DFT results

Formula	Space group	Functional	Bulk modulus K [GPa]
BaTh2W6Si6C3	Cmmm	r2SCAN	193
Li₃Y₄AgSe₂S₆	R3̄m	r2SCAN	53
Tl₃NbS₄	I4̄3m	r2SCAN+rVV10	28
Mg2Nb2C	P-3m1	r2SCAN	98
ScZr3C3Br2	P2/m	PBEsol	47
Li₃In₁₇N₁₈	Cm	r2SCAN	132
KSrSiTe3	Cmcm	r2SCAN	18
Ni₅Al₂O₈	Immm	r2SCAN+U	199